Simulation summary

Compound & Symmetry & Case & Theory & Energy of substitution [eV] \\
\hline
monoclinic WP$_2$ & - & $\mathrm{Y_{W}}$, 1 of 12 replaced & r2SCAN+SOC & 0.03 \\
ZnCu$_3$Mg$_2$ & P6$_3$/mmc, hexagonal & $\mathrm{Au_{Zn}}$, 1 of 6 replaced & PBEsol & -0.17 \\